Simulation summary

H interstitial near the Al₂O₃/GaN(0001) interface, Al₂O₃/GaN(0001̄) (N face) interface 2, 5.1 Å into the GaN, 1 N bonded at q = +1, 3 Ga bonded at q = -1; HSE06 (remark: one site in one model); net spin moment, q = -1 0.00 μ_B; H–Ga bond length, the shortest bond of the H atom, in charge state -1 1.799 angstrom; atomic charge of H in the intrinsic atomic orbital basis, charge state -1 -0.24 e
a-Si₃N₄ slab terminated by NH₂ (4.3 nm⁻²) and NH (4.3 nm⁻²), reaction N-H* + TaCl5 → N-TaCl4* + HCl, simulation cell cross-section 1.16 nm²; rev-vdW-DF2//r2SCAN+rVV10 (remark: r2SCAN+rVV10 missed its lab check on barriers; its edge-sharing tetrahedra may be unusually reactive; one patch of a glass that a learned potential made; the slab has a lower form); E_TS − E(separated reactants) -0.90 eV
clean molybdenum (110) surface, reaction Mo-[C3H7Si]* + MoO2Cl2 → Mo-MoOCl2(O[C3H7Si])* at a full inhibitor layer of trichloro(propyl)silane (bound by Si(nPr)Cl3 → SiC3H7* + 3 Cl*; 2.0 per nm²), surface cell area 1.54 nm², p = 10 Pa; transition-state theory on r2SCAN+rVV10 (remark: not checked against measurements; from a constrained structure, not a true saddle; the top may be a constrained point on the way into the layer; with estimated vibrations); log10 of the pre-exponential factor for the reaction from the adsorbed state in s⁻¹ at 400 °C 12.2; log10 of the forward rate constant from the adsorbed state (s⁻¹) at 400 °C 11.0
zircon-type HfSiO₄, hydrogen in an interstitial position, charge 0, spin 1/2, about C2 symmetry, nucleus: H with 2 Si at 1.91 Å and 4 O at 1.92 to 2.04 Å, part of the defect and with the most spin; DD-PBE0 on HSE06 geometries (remark: this charge is never the stable one); isotropic ¹H HFCC a_iso 1245 MHz; axial component b of the ¹H hyperfine tensor (with A∥ = a + 2b) -6.02 MHz; site spin magnetisation (Voronoi-cell integration) 0.597 electrons
beta-Ga2O3 (C2/m), tetrahedral Ga site; r2SCAN; minimum principal value of the onsite force-constant tensor Φ_ii of the gallium atom 19.5 eV/Å²; middle eigenvalue of the on-site force-constant matrix of Ga 24.7 eV/Å²; Ga self-force constant along the stiffest principal axis 26.8 eV/Å²
Cl substituting for Mo at the metastable form of the coincidence interface of tetragonal MoSi2(110) with O-terminated α-quartz SiO2(0001), solute coverage 1 atom per 1.59 nm², 9:7 coincidence cell, 19° rotation, SiO₂ strained 4.4% and 4%; r2SCAN (remark: not checked against measurements; an idealized interface, with no sites tried inside the SiO2; the partner has distorted; the clean interface may be only metastable; a lower, rearranged form isn't counted; the host has moments that may be an artifact; the conductor would break within itself first; the fracture surfaces are metastable; the bare oxygen-rich face may have a lower form); ΔE_FS of a substitutional solute, bulk MoSi₂ site to MoSi₂ fracture surface (negative if bound) -8.33 eV
TiSi (Pnma), (011) surface, outer planes as cut: Si2/Ti2/Ti2/Si2 at depths of 0.0/0.8/1.5/2.3 Å, axes: 6.5 × 3.6 × 5.0 Å; rev-vdW-DF2 (remark: not checked against measurements); vacuum work function 4.70 eV
wurtzite CdSe (P6₃mc, no. 186), sodium substituting for cadmium; HSE06; d_NN(Na–Se) at q = +1 2.64 angstrom; displacement of Na from the lattice site in charge state +1 0.72 angstrom
gaseous RuH2(PF3)2⁻, doublet, anion of: dihydridobis(trifluorophosphine)ruthenium; ωB97X-D3(BJ); stockholder (Hirshfeld) charge on Ru -0.06 e; Hirshfeld charge q(H) per atom -0.19 e; Hirshfeld charge on each trifluorophosphine ligand -0.28 e; Hirshfeld ρ_s(Ru) 0.98; Hirshfeld spin density on each hydrogen atom 0.00; Hirshfeld spin population on each trifluorophosphine ligand 0.01
a-InGaZnO (In:Ga:Zn = 1:3:6), O atom (bonded to 3 Zn; 3.23 Å from the defect) at interstitial H (charge -1; as H on metal; nearest metals Ga at 1.6 Å, Zn at 1.9 Å, Zn at 2.6 Å, Ga at 2.7 Å and Ga at 3.1 Å); HSE06 on r2SCAN geometries (remark: such values missed their lab check; a learned potential made the glass; usually not the lowest form at this charge); ¹⁷O NMR quadrupolar coupling parameter C_Q 4.94 MHz
monolayer H-terminated Si(110) (one H per top Si atom) after adsorbing 3.2 HCl molecules per nm², 1.25 nm^2 surface supercell; RPBE//r2SCAN+rVV10 (remark: a rebuilt layer, which a real surface needn't reach; r2SCAN+rVV10 missed its lab check on level shifts); change in vacuum level on surface modification, aligned to the potential in the slab interior 0.46 eV
wurtzite AlN, vacancy-hydrogen pair (V(N)–Hᵢ), ground-state configuration in each charge state; r2SCAN (remark: not checked against measurements); relaxation volume of the defect with charge -2, electron chemical potential at the VBM 4.4 Å^3; relaxation volume of the defect with charge -2, electron chemical potential at the CBM -9.1 Å^3; sensitivity of the defect formation energy to biaxial tensile strain in the (001) plane, charge state -2, electron chemical potential at the VBM -203 meV/%; dE_f/dε for uniaxial stress ∥ [100] (ε > 0 in tension, q = -2, E_F = E_VBM, min. over orientations) -99 meV/%; strain coefficient of the formation energy (tension positive) for uniaxial loading along [100] with free lateral relaxation, most positive over orientations, charge -2, Fermi level at E_V -59 meV/%
gadolinium-doped ZrO₂, monoclinic P21/c polymorph, 12.5% cation-site substitution, 3.12% of O sites vacant as compensation, polar-phase (001) in-plane lattice, ε_∥ = -2%, this phase in its lowest-energy epitaxial orientation, single quasirandom Zr₂₈Gd₄O₆₂ supercell; LDA (remark: not checked against measurements); average clamped static dielectric constant 18.5; static relative permittivity perpendicular to the film plane, strain held fixed, long axis along the normal and twofold axis lying in the plane 16.3; orientationally averaged ε_∞ 5.17; lowest principal static dielectric constant at constant strain 16.2; intermediate principal low-frequency dielectric constant at constant strain, ionic plus electronic 19.0; largest principal static dielectric constant at fixed strain 20.2
gaseous CF2Cl2, name: dichlorodifluoromethane; ωB97M-V without VV10//ωB97X-D3(BJ); μ_tot 0.54 D; static electronic polarizability (α_xx + α_yy + α_zz)/3 6.64 Å^3
amorphous InGaZnO4 of low density (4.75 g/cm³), O atom (bonded to 1 In, 1 Ga and 2 Zn; 3.79 Å from the defect) at interstitial H (charge +1; as a hydroxyl; nearest metals In at 2.6 Å, In at 2.6 Å, In at 3.0 Å, Ga at 3.0 Å and Zn at 3.3 Å); r2SCAN (remark: such values missed their lab check; a learned potential made the glass); ¹⁷O NMR quadrupolar coupling parameter C_Q 2.98 MHz; η_Q 0.10
the sublimation 1/2 Cu2(C5H10NSe2)4(s) → CuC10H20N2Se4(g) (C5H10NSe2 has SMILES CCN(CC)C(=[Se])[Se-]), molecular crystal, space group P21/c, 2 formula units per primitive cell; PBE0-D4//rev-vdW-DF2 (remark: the same calculation in rev-vdW-DF2 missed its lab check on differences between like compounds); static energy of sublimation ΔE_sub, phonons and molecular vibrations excluded 170.5 kJ mol⁻¹; heat of sublimation at 298 K (approximated as static energy − 2RT) 165.5 kJ mol⁻¹
the aqueous cleavage of the Si-Si bond of SiH2-SiH2 in the ring SiH2(SiH2)3 (a cluster model of amorphous silicon) by HF2⁻, 3 further explicit waters, etchant at 1 mol/L, associative path; ωB97M-V/C-PCM//B3LYP-D4 (remark: this method missed its lab check; no saddle was found, so a constrained structure stands in for it); G(TS3) − G(separated reactants) at 25 °C for forming the Si–F bond with 2 H transfers 38.6 kJ mol⁻¹
gas-phase dissociative electron attachment e⁻ + SnMe3(dmae) → SnMe3⁻ + dmae, dmae: 2-dimethylaminoethoxo; r2SCAN-D4//ωB97X-D3(BJ) (remark: not checked against measurements); thermodynamic energy threshold E_thr at 0 K 1.66 eV
Σ43 (335)[1-10] symmetric tilt grain boundary in CsCl-type RhAl; r2SCAN (remark: not checked against measurements); W_sep (work of separation) 3.28 J m⁻²
t-ZrO₂ (112) slab in vacuum (P42/nmc, 16 cation layers), indexed with a = 3.6 Å, b = 3.6 Å, c = 5.2 Å, no adsorbates; one-shot HSE06 on r2SCAN+rVV10 orbitals and geometries (remark: not checked against measurements; the k-mesh can miss a band edge); E_vac − E_VBM averaged over both surfaces 7.08 eV; electron affinity E_vac − E_C (avg. of both sides) 1.92 eV; theoretical band-gap energy (counting any surface states) 5.15 eV
2×2 adatom structure of clean Ge(111), reaction SiHCl3(g) → SiHCl2* + Cl* (dissociative adsorption; SiHCl2 goes to the Ge adatom and Cl to the Ge rest atom) at an adatom and the nearest rest atom (bare Ge and bare Ge), periodic surface cell, 1.66 nm²; r2SCAN+rVV10 (remark: not checked against measurements); pre-reaction adsorption energy, negative when bound -0.46 eV; reaction energy with the separated reactants as the zero of energy, to the product -0.81 eV
surface reaction SiHN(C(CH₃)(NCH₃))(CH₃)(ads) → Me-amd(ads) + SiH(ads) on Cu(111), Me-amd: N,N'-dimethylacetamidinate; r2SCAN+rVV10//rev-vdW-DF2 (remark: not checked against measurements); ΔE of reaction with adsorbates at infinite separation 0.21 eV
CH₃NH₂* dissociation into CH₃* and NH₂* on the N/Ti-terminated TiN(100) surface; RPBE//rev-vdW-DF2 (remark: not checked against measurements); ΔE of reaction with adsorbates at infinite separation 0.10 eV
a 5-atom Pt cluster on bare cubic TaN(100), distorted, unreacted with the surface; r2SCAN+rVV10 (remark: this method missed its lab check; the slab's magnetism may be an artefact; a soft, vacancy-free slab, unlike the real crystal); energy of the heaped or upright form less the flat-lying form 1.47 eV
gas-phase ion-pair formation e⁻ + Si(CH2SiMe3)(OMe)3 → Si(OMe)3⁻ + CH2SiMe3⁺ (rearranged) + e⁻; B2GP-PLYP-D3(BJ)//ωB97X-D3(BJ) (remark: not checked against measurements); thermodynamic energy threshold E_thr at 0 K 9.32 eV
Be and Sn co-doped wurtzite AlN (25% and 25% of cation sites, respectively), unstressed single-domain crystal, disorder represented by a single Al₂₄Be₁₂Sn₁₂N₄₈ quasirandom cell; HSE06 (remark: the same calculation in r2SCAN+rVV10 missed its lab check); piezoelectric charge constant d33 6.9 pm/V; piezoelectric charge constant d31 -2.9 pm/V; piezoelectric charge constant d15 -2.1 pm/V; piezoelectric strain coefficient d33,f of a laterally clamped film, along c 4.99 pm/V
cyclo[CCHCHCHCH]* → cyclo[CCCHCHCH]* + H* on the Al-terminated (100) surface of RuAl; optB88-vdW//rev-vdW-DF2 (remark: the same calculation in rev-vdW-DF2 missed its lab check); activation energy from the adsorbed reactant 1.69 eV
scission of the B–O bond in the borosilicate glass model cluster BF₂-OSi(OH)₃ by aqueous HF₂⁻, extra explicit waters: 3, etchant: 1 M, mechanism: associative; ωB97M-V/C-PCM//B3LYP-D4 (remark: this method missed its lab check; rough, as its top isn't a saddle; a lower path may exist); ΔG‡(25 °C, largest rise from reactants or any earlier minimum) 112.7 kJ mol⁻¹; log10 of the pseudo-first-order Eyring rate constant per bond in s⁻¹ at 25 °C and 1 mol/L etchant -6.9
CoAl (Pm3̄m, no. 221), Cl at a vacancy trap on the Al sublattice, Cl coordinated by 8 Co and 1 Al, vacancy formation energy included, Cl from HCl releasing H₂, removed Al referenced to elemental Al; PBEsol on rescaled r2SCAN geometries (remark: not checked against measurements; run without spin, though r2SCAN would give the crystal moments); solution energy without ZPE correction 5.46 eV; solution energy E_sol with r²SCAN ZPE 5.46 eV
clean tungsten (110) surface, reaction Ru(EtCp)2 → Ru(EtCp)* + EtCp* (Ru(EtCp)2 = bis(ethylcyclopentadienyl)ruthenium) at a full inhibitor layer of acetic acid (bound by AcOH → C2H3O2* + ½ H2; 7.4 per nm²), less one molecule per cell,, simulation cell cross-section 1.48 nm²; rev-vdW-DF2//r2SCAN+rVV10 (remark: not checked against measurements; from a constrained structure, not a true saddle; the inhibitors move aside, over an unknown barrier); E_TS − E(separated reactants) 9.39 eV; surface reaction barrier starting from the adsorbed state 9.75 eV; ΔE_TS, inhibited minus uninhibited surface, each at its best site 12.28 eV
t-Hf₀.₅Zr₀.₅O₂ (112) slab in vacuum (P42/nmc, 8 cation layers), uncapped, strained -1.5% along both in-plane axes, Hf and Zr each occupying every other cation plane, face indexed on a 3.6 × 3.6 × 5.2 Å lattice; r2SCAN+rVV10 (remark: not checked against measurements); average M–O_2c bond length at the higher-vacuum-level surface 2.06 angstrom; avg. O Bader charge (bound to 2 cations, higher-E_vac face) -1.27 e; average M–O_3c bond length at the higher-vacuum-level surface 2.15 angstrom; avg. O Bader charge (bound to 3 cations, higher-E_vac face) -1.30 e
gas-phase dissociative ionization e⁻ + ZnCpMe → ZnCp⁺ + CH3 + 2 e⁻; r2SCAN-D4//ωB97X-D3(BJ) (remark: not checked against measurements); thermodynamic energy threshold E_thr at 0 K 10.59 eV